a-InGaZnO (In:Ga:Zn = 1:2:1), O atom (neighbours Ga at 1.82 Å (which has 4 O), Ga at 1.85 Å (4 O), Zn at 1.97 Å (4 O)), sample 5, generated by quenching, no defect introduced, smeared by 1 eV, energy axis anchored to the peak position measured for ZnO by r2SCAN with a full core hole (remark: not checked against measurements; a learned potential made the glass) → O K-edge XANES peak height (absolute cross section, peak 1 of 2) 1.08 Mb, σ_abs at O K-edge peak 2 of 2 0.96 Mb
a-InGaZnO (In:Ga:Zn = 5:1:6), O atom (neighbours Zn at 2.03 Å (which has 5 O), In at 2.06 Å (5 O), In at 2.14 Å (5 O), In at 2.34 Å (6 O)), sample 5, generated by quenching, no defect introduced, smeared by 1 eV, energy axis anchored to the peak position measured for ZnO by LAK with a full core hole on r2SCAN geometries (remark: not checked against measurements; a learned potential made the glass) → O K-edge XANES peak height (absolute cross section, peak 1 of 3) 1.00 Mb, σ_abs at O K-edge peak 2 of 3 0.74 Mb, O K-edge absorption cross section at the 3rd of 3 peaks 0.36 Mb